DFT results

LAK gives InGaSb2 (space group R-3m) an electronic density of states near the Fermi level (within about 0.2 eV) of 0.559 states/eV per atom and a mean Fermi velocity ⟨v_F⟩ of 8.960 10⁵ m/s.
PBEsol predicts that D022 VPd3 (space group I4/mmm) (-2.4% biaxial strain in the (001) plane) has an electronic density of states near the Fermi level (within about 0.2 eV) of 0.811 states/eV per atom, a mean Fermi velocity ⟨v_F⟩ of 3.197 10⁵ m/s, a spin polarization near the Fermi level of 19.78 %, a largest on-site spin moment of 0.380 Bohr magnetons and an average in-plane stress (tensile positive) of -7.078 GPa.